DFT results

Task: estimate the r2SCAN ΔSCF on r2SCAN+rVV10 geometries result for a C atom (in C2H5; bonded to 3 H and C) of reacted GaEt3 (split into C4H10Ga (on O) and C2H5 (on Si)) on dried a-SiO$_{2}$ slab with a free OH coverage of 1.4 nm⁻² and strained Si exposed at the surface (surface concentration Γ = 0.69 nm⁻²) (remark: its lab check passed, but had no case like this; one small patch, and a learned potential made the glass; the surface is metastable, as it has a lower form; other products may be lower).
Answer: C 1s XPS peak position on a binding-energy scale zeroed at the adsorbate-free surface's vacuum level and calibrated with one measured line 290.87 eV

Q: What does r2SCAN ΔSCF on r2SCAN+rVV10 geometries give for a C atom (in C8H25HfN4; bonded to 3 H and N; one of 8 alike) of reacted Hf(NMe2)4 (turned into C8H25HfN4 (with H from the slab, on Hf and O)) on amorphous HfO$_{2}$ surface with OH at an areal density of 6.7 nm⁻² (surface concentration Γ = 0.84 nm⁻²) (remark: its lab check passed, but had no case like this; one small patch, and a learned potential made the glass; other products may be lower)?
A: The C 1s XPS peak position on a binding-energy scale zeroed at the adsorbate-free surface's vacuum level and calibrated with one measured line is 290.31 eV.